Q: What does CCSD(T)//ωB97X-D3(BJ) give for the gas-phase dissociation SbH2(NCO) → SbH(NCO) + H (remark: not checked against measurements)?
A: The bond dissociation energy D_0 is 2.71 eV.

Q: What does PBE0-D3(BJ)//ωB97X-D3(BJ) give for the gas-phase dissociation Ni(dmamp) → Ni + dmamp (dmamp: 1-dimethylamino-2-methyl-2-propoxo) (remark: not checked against measurements; the double hybrid and the other functionals disagree)?
A: The bond dissociation energy D_0 is 3.41 eV.

Q: What does B2GP-PLYP-D3(BJ)//ωB97X-D3(BJ) give for the unimolecular gas-phase decomposition of WF₅(NH₂) to WF₅ + NH₂ (remark: not checked against measurements)?
A: The bond dissociation energy D_0 is 3.44 eV.

Task: estimate the r2SCAN-D4//ωB97X-D3(BJ) result for the gas-phase dissociation PtS2 → PtS + S (remark: not checked against measurements).
Answer: bond dissociation energy D_0 3.82 eV